Calculated properties

rev-vdW-DF2 gives SiH3CH2CHCH2 adsorbed on the (010) surface of NiSi with mixed Ni/Si termination (lattice parameters b < a < c) a maximum Si-H bond length within the adsorbate of 1.74 angstrom.

rev-vdW-DF2 predicts that adsorbed SiH2CH2CHCH2 on the Ni-terminated (100) surface of δ-Ni2Si (axis convention b < a < c) has a maximum Si-H bond length within the adsorbate of 1.66 angstrom.